- titanium nitride (Ti₂N) (P4₂/mnm, no. 136), solute Cr atoms, element-rich limits at μi = μi(pure element) or where a vacancy formation energy reaches zero, other compounds neglected: PBEsol on r2SCAN geometries (remark: the same calculation in r2SCAN missed its lab check) equilibrium activation energy for diffusion by the Ti vacancy mechanism, relative to its most stable site (Ti-rich limit) 6.65 eV, activation energy for Ti-vacancy-mediated diffusion at equilibrium under N-rich conditions, referenced to the most stable site 4.44 eV
- TiC (Fm-3m), dissolved Sc, rich limits set by the pure elements or spontaneous vacancies, ignoring other compounds: DFT (r2SCAN) (remark: this method missed its lab check; this route is in doubt) equilibrium activation energy for diffusion by the Ti vacancy mechanism, relative to its most stable site (Ti-rich limit) 10.80 eV, activation energy for Ti-vacancy-mediated diffusion at equilibrium under C-rich conditions, referenced to the most stable site 10.00 eV